First-principles data

formula	symmetry	theory	result
tetragonal ordered CaSe₀.₇₅S₀.₂₅	P4/mmm	r²SCAN+rVV10	rms displacement of Ca along c at 298 K 0.093 angstrom; rms thermal displacement of Ca atoms normal to the c axis at 298 K 0.094 angstrom; rms displacement of Se along c at 298 K 0.088 angstrom; rms thermal displacement of Se atoms normal to the c axis at 298 K 0.087 angstrom; rms displacement of S along c at 298 K 0.088 angstrom; rms thermal displacement of S atoms normal to the c axis at 298 K 0.094 angstrom
Sr2Cu2O5	Pbam	DFT-r2SCAN	O rms displacement from equilibrium along a, ⟨u_a²⟩^(1/2), at 298 K 0.102 angstrom; r.m.s. amplitude of vibration of oxygen parallel to the b axis at 298 K 0.096 angstrom; rms displacement of O along c at 298 K 0.086 angstrom
tetragonal ordered Sr₀.₅Ca₀.₅GaN	P4mm	DFT-r2SCAN	rms displacement of Sr along c at 298 K 0.079 angstrom; rms thermal displacement of Sr atoms normal to the c axis at 298 K 0.078 angstrom; rms displacement of Ca along c at 298 K 0.089 angstrom; rms thermal displacement of Ca atoms normal to the c axis at 298 K 0.093 angstrom; rms displacement of Ga along c at 298 K 0.072 angstrom; rms thermal displacement of Ga atoms normal to the c axis at 298 K 0.118 angstrom
CaPt3O6	Cmmm	DFT-r2SCAN	Ca rms displacement from equilibrium along a, ⟨u_a²⟩^(1/2), at 298 K 0.093 angstrom; r.m.s. amplitude of vibration of calcium parallel to the b axis at 298 K 0.072 angstrom; rms displacement of Ca along c at 298 K 0.068 angstrom; Pt rms displacement from equilibrium along a, ⟨u_a²⟩^(1/2), at 298 K 0.049 angstrom; r.m.s. amplitude of vibration of platinum parallel to the b axis at 298 K 0.051 angstrom; rms displacement of Pt along c at 298 K 0.054 angstrom
Zr2Pt2GaSb	I-42d	DFT-r2SCAN	rms displacement of Sb along c at 298 K 0.067 angstrom; rms thermal displacement of Sb atoms normal to the c axis at 298 K 0.065 angstrom
GaCrV2O6	R3	r²SCAN+U	rms displacement of O along c at 298 K 0.074 angstrom; rms thermal displacement of O atoms normal to the c axis at 298 K 0.067 angstrom
monoclinic Nd(OH)₂Cl	P2₁/m	DFT-r2SCAN	Nd rms displacement from equilibrium along a, ⟨u_a²⟩^(1/2), at 298 K 0.079 angstrom; r.m.s. amplitude of vibration of neodymium parallel to the b axis at 298 K 0.068 angstrom; rms displacement of Nd along c at 298 K 0.086 angstrom; O rms displacement from equilibrium along a, ⟨u_a²⟩^(1/2), at 298 K 0.093 angstrom; r.m.s. amplitude of vibration of oxygen parallel to the b axis at 298 K 0.092 angstrom; rms displacement of O along c at 298 K 0.095 angstrom
MnScAlS4	Imma	DFT-r2SCAN	Mn rms displacement from equilibrium along a, ⟨u_a²⟩^(1/2), at 298 K 0.109 angstrom; r.m.s. amplitude of vibration of manganese parallel to the b axis at 298 K 0.113 angstrom; rms displacement of Mn along c at 298 K 0.114 angstrom; Sc rms displacement from equilibrium along a, ⟨u_a²⟩^(1/2), at 298 K 0.095 angstrom; r.m.s. amplitude of vibration of scandium parallel to the b axis at 298 K 0.085 angstrom; rms displacement of Sc along c at 298 K 0.094 angstrom
orthorhombic LiNdGeO₄	Pbcn	DFT-r2SCAN	Li rms displacement from equilibrium along a, ⟨u_a²⟩^(1/2), at 298 K 0.096 angstrom; r.m.s. amplitude of vibration of lithium parallel to the b axis at 298 K 0.132 angstrom; rms displacement of Li along c at 298 K 0.096 angstrom; Nd rms displacement from equilibrium along a, ⟨u_a²⟩^(1/2), at 298 K 0.069 angstrom; r.m.s. amplitude of vibration of neodymium parallel to the b axis at 298 K 0.062 angstrom; rms displacement of Nd along c at 298 K 0.063 angstrom
La3BiO7	Cmcm	DFT-r2SCAN	O rms displacement from equilibrium along a, ⟨u_a²⟩^(1/2), at 298 K 0.101 angstrom; r.m.s. amplitude of vibration of oxygen parallel to the b axis at 298 K 0.092 angstrom; rms displacement of O along c at 298 K 0.087 angstrom
hexagonal K₃Ta₃Si₂O₁₃	P6̄2m	DFT-r2SCAN	rms displacement of K along c at 298 K 0.113 angstrom; rms thermal displacement of K atoms normal to the c axis at 298 K 0.124 angstrom; rms displacement of Ta along c at 298 K 0.079 angstrom; rms thermal displacement of Ta atoms normal to the c axis at 298 K 0.058 angstrom; rms displacement of Si along c at 298 K 0.064 angstrom; rms thermal displacement of Si atoms normal to the c axis at 298 K 0.059 angstrom
Nb9MoO25	C2	r²SCAN+U	Nb rms displacement from equilibrium along a, ⟨u_a²⟩^(1/2), at 298 K 0.070 angstrom; r.m.s. amplitude of vibration of niobium parallel to the b axis at 298 K 0.062 angstrom; rms displacement of Nb along c at 298 K 0.071 angstrom; Mo rms displacement from equilibrium along a, ⟨u_a²⟩^(1/2), at 298 K 0.063 angstrom; r.m.s. amplitude of vibration of molybdenum parallel to the b axis at 298 K 0.081 angstrom; rms displacement of Mo along c at 298 K 0.064 angstrom